At the PBEsol on HSE06 geometries level, tungsten replacing hafnium paired with aluminum replacing hafnium (W_Hf–Al_Hf) in ZrHfO₄ [Pc, #7] (polar orthorhombic phase, Hf and Zr in alternate (001) planes, charge -2, spin 3/2, about C1 symmetry, nucleus: Zr with 7 O at 2.04 to 2.24 Å, 3.39 Å from the atom with the most spin) shows a net spin on the atom (in its Voronoi cell) of 0.017 electrons.

At the PBEsol on HSE06 geometries level, chlorine replacing oxygen paired with calcium replacing zirconium (Cl_O–Ca_Zr) in monoclinic ZrO₂ (charge -2, spin 1/2, on the O site with 3 Zr at a mean 2.09 Å, about C1 symmetry, nucleus: Zr with 6 O at 2.05 to 2.29 Å and 1 Cl at 2.47 Å, with the most spin) shows a net spin on the atom (in its Voronoi cell) of 0.306 electrons.